clean Ru(0001), band of the symmetric Ru-C stretch of CH2 bonded to C and three Ru (mixed with the skeletal bend at Ru bonded to C and 9 Ru; one mode per cell) at the reacting site before the step ZnEt* → Zn* + Et* (earlier: ZnEt2 dissociates at its bond to Et), A_cell = 1.0 nm² by rev-vdW-DF2 (remark: such values missed their lab check in r2SCAN+rVV10) -> harmonic wavenumber 354 cm⁻¹
the aqueous cleavage of the Al-O bond of AlF2(H2O)-OAl(OH)2(H2O) (a cluster model of Al2O3) by HF, 3 further explicit waters, etchant at 1 mol/L, a path on which the metal first binds the new group by r²SCAN-D4/SMD//B3LYP-D4 (remark: this method missed its lab check; the change with temperature is unreliable; the metal has fewer neighbors than in many solids, so may react far more easily than its film; the metal may hold too few waters; ωB97M-V's barriers on metals are below measured ones; forms with a further bridge, which can be much lower, were left out) -> log10 of the Eyring rate constant per bond (s⁻¹) at 80 °C and 1 M etchant 7.1
initially bare GaAs(110), after adsorbing 17.7 H per nm², reaction H(g) → H(surface), 1.35 nm² cell by r²SCAN+rVV10 (remark: this method missed its lab check on metals; a rebuilt layer, which a real surface needn't reach) -> mean energy of reaction for building up this coverage from zero -2.23 eV
reaction Zr(CH3)2Cp2(g) + 2 SiH4(g) → ZrSi2(s) + CpH(g) + 7/2 C2H4(g) + 2 H2(g) by optB88-vdW//rev-vdW-DF2 (remark: this method missed its lab check, putting depositions too far uphill) -> E_elec(products) − E_elec(reactants) 1.24 eV, reaction free energy at 200 °C with each gas at 1 bar -0.98 eV, reaction free energy at 300 °C with each gas at 1 bar -1.46 eV, reaction free energy at 400 °C with each gas at 1 bar -1.94 eV
Sc at the Σ5 (310)[001] symmetric tilt grain boundary in bcc Mo, substitutional (Mo replaced), solute loading 6.37 atoms per nm² by r²SCAN + Landauer transport (remark: this method missed its lab check on pure metals' clean boundaries; may not be converged) -> change in specific resistance relative to the clean grain boundary 0.989 fΩ m², RA 1.66 fΩ m², mean electron reflection probability 67.1 %, Landauer conductance per unit area 0.4047 ×10¹⁵ S/m²
amorphous Ga-Zn mixed oxide with a molar Ga-to-Zn ratio of 1:1, Zn atom (bonded to 4 O; 3.26 Å from the defect) at an O vacancy holding one H (charge -1; as H on metal; the missing O was bonded to 2 Ga and 1 Zn; nearest metals Zn at 1.7 Å, Ga at 1.7 Å, Ga at 2.1 Å, Zn at 3.4 Å and Ga at 3.5 Å) by r2SCAN meta-GGA (remark: not checked against measurements; a learned potential made the glass; metals trap two of the electrons; without the cell's charged background, about 0.2 eV higher per unit of positive charge; with the core hole its sign may differ) -> initial-state ΔBE(Zn 1s) vs. the Zn mean in the defect-free film -0.10 eV, change in the atom's initial-state Zn 1s binding energy on introducing the defect -0.06 eV
a-InGaZnO (In:Ga:Zn = 2:1:3), Zn atom (bonded to 3 O; to 4 O without the defect; 1.77 Å from the defect) at an O vacancy (charge 0; the missing O was bonded to 2 In and 2 Zn; nearest metals In at 1.6 Å, Zn at 1.8 Å, In at 2.3 Å, Zn at 2.5 Å and Zn at 3.4 Å) by LAK on r²SCAN geometries (remark: such values missed their lab check; a learned potential made the glass) -> ⁶⁷Zn quadrupole coupling C_Q (eQV_zz/h) 25.6 MHz
titanium-doped o-HfO₂ (Pbcn), dopant content 6.25% of cation sites, Hf₃₀Ti₂O₆₄ SQS supercell, one configuration, matched to the polar phase's (001) plane at +1% biaxial strain, own lowest-energy orientation by HSE06 on r²SCAN+rVV10 geometries (remark: not checked against measurements) -> total energy difference with respect to the Pca2_1 ferroelectric film 15.3 meV per formula unit
4H-silicon carbide (P6₃mc), complex of a S substitutional on C and a vanadium substitutional on Si, 4H polytype, charge +1, spin 1, on the quasi-cubic site of C and the quasi-cubic site of Si, about C3v symmetry, nucleus: C with 4 Si at 1.93 to 1.95 Å and 1 V at 2.48 Å, 2.48 Å from the atom with the most spin by DD-PBE0 on HSE06 geometries -> ¹³C Fermi contact term a -2.85 MHz, anisotropic ¹³C HFC A_aniso (A∥ = A_iso + 2A_aniso) 0.21 MHz, spin density integrated over the atom's Voronoi cell 0.018 electrons
glassy LaAlO₃, reaction Al-O + H2O → Al-OH + H-O of one molecule with one Al-O bond, product, at a typical 1.73 Å Al–O bond, attacked Al bonded to 4 O, leaving O to 2 Al and 2 La at 84°, 118° and 131° to the bond by r²SCAN+rVV10 (remark: a learned potential made the glass; other bonds change too; the attacked bond doesn't fully break) -> internuclear distance r between the attacked aluminum and the leaving oxygen 1.88 Å, distance of the molecule's oxygen atom from the attacked aluminum atom 2.02 Å, separation between the incoming molecule's O and the transferred H 3.07 Å, distance d(O–H) between the leaving and transferred atoms 1.03 Å
magnesia, Fe interstitial (Feᵢ), defect charge +3, spin moment 5 μB, concentration 1·10²⁰ cm⁻³, neglecting scattering by free electrons and holes by r²SCAN + T-matrix and Boltzmann transport (remark: this method missed its lab check on dopants that give free carriers; the defect's scattering is probably a little low; leaves out scattering by the defect's spin or reorientation) -> reduction in lattice thermal conductivity at 300 K 45 %, excess thermal resistivity at 300 K 15 m K/kW
(100)-oriented germanium (2×1 surface, 1 OH + 1 H on each dimer, all OH on one side of the dimer row), etch step (*Ge)2(*GeH)Ge(OH) + HF(g) + H2O(g) → (*Ge)(*GeH)GeF(OH) + *GeH + H2O(g) (HF breaking the Ge-Ge back bond, with H2O as the proton's relay), Ge site (starting bonds O 1.80, Ge 2.44, Ge 2.45, Ge 2.52 Å) whose 2.44 Å bond is broken, cell area 1.28 nm² by transition-state theory on HSE06-D3(BJ)//r²SCAN+rVV10 with a ωB97M-V cluster correction (remark: r2SCAN+rVV10 missed its lab check on barriers; a higher saddle may lie on the way) -> log base 10 of the per-second reaction rate constant of the adsorbed species at 25 °C -24.2, log base 10 of the per-second reaction rate constant of the adsorbed species at 250 °C -8.4, log base 10 of the per-second reaction rate constant of the adsorbed species at 600 °C 0.1
amorphous Ru₃₇Ta₃₇N₂₆ with one Ta atom replaced by V, mean across local environments, one per site by RPBE on r²SCAN geometries (remark: not checked against measurements; a learned potential made the glass; only 1 site gave a value; sites were chosen for an easy hop of the host's atom) -> binding energy to a neighboring Ta vacancy (positive = attractive) -0.14 eV, relative activation energy for vacancy hopping vs Ta (barrier difference less binding) -0.32 eV
Ti₅Si₃(0001) slab with one Mg atom substituted at the Ti site 1.1 Å below its Si/Ti-terminated surface by rev-vdW-DF2 -> z(Mg) − z(top atoms of clean surface) -0.99 Å, off-site relaxation distance of magnesium 0.14 Å, Mg–Si nearest-neighbour distance 2.61 Å, Mg–Ti nearest-neighbour distance 2.83 Å, net charge on magnesium (Bader partitioning) 1.48 e, greatest distance moved by a host atom 0.11 Å
P replacing Ir at the coincidence heterointerface of IrAl(110) and the Ta-terminated (0001) face of WC-prototype TaN, one solute per 1.14 nm² of interface, lattice-matched at 9:16 surface cells with a 5.9° twist, mismatch strain of -0.4% and -4.2% taken up by TaN by r2SCAN meta-GGA (remark: this method missed its lab check; an idealized interface, with no sites tried inside the TaN; the host has moments that may be an artifact; the conductor would break within itself first) -> change in Griffith work of interfacial separation per solute atom (Rice-Wang, negative if embrittling), solute on the IrAl fracture surface -0.48 eV, solute-induced change in the work of separation per unit area, with the solute left on the IrAl fracture surface -0.07 J m-2
gaseous TaCl3(OiPr)2, name: trichlorodiisopropoxotantalum by binary-encounter-Bethe (BEB) theory on Hartree-Fock orbitals with an ωB97M-V threshold (remark: not checked against measurements) -> total EI cross section (12 eV) 0.224 Å², total EI cross section (15 eV) 2.43 Å², total EI cross section (20 eV) 9.03 Å², total EI cross section (30 eV) 19.0 Å², total EI cross section (50 eV) 27.9 Å², total EI cross section (70 eV) 30.1 Å²